Calculated properties

Ba2MgC6O6N6 (R-3), K(Ba)
functional: r²SCAN with HSE06 band edges
remark: further charges may be stable
ZPL of the conduction-band-to-defect transition (initial charge state 0): 4.44 eV
relaxation energy for electron capture in charge state 0: 0.97 eV
average phonon energy for electron capture in charge state 0: 126 meV
classical barrier for electron capture by multiphonon emission at a center of charge 0: 3.12 eV
emission peak energy for radiative electron capture in charge state 0: 3.47 eV
full width at half maximum of the emission band at room temperature for electron capture at charge 0: 0.83 eV